Computed values

Crystal, Space group, Method, Permittivity at 633 nm (ε1), Permittivity at 633 nm (ε2)
CaScAl, P63/mmc, r2SCAN, -3.4, 16
TiTaVRh, P4mm, r2SCAN, -0.66, 24
BaPt2In, "R-3m, #166", r2SCAN, -4.1, 9.3
Sr2Ni3Si2, "Pmma, #51", r2SCAN, -4.1, 13
SrZn2Bi2, "I4/mmm, #139", r2SCAN+rVV10, 6.7, 19
La2AgAl3Ge4, P-4m2, r2SCAN, -2.2, 27
Mg3PdAu4, "P4/mmm, #123", r2SCAN, -15, 10
Rh2AuSi4, "R-3m, #166", r2SCAN, -2.5, 9.6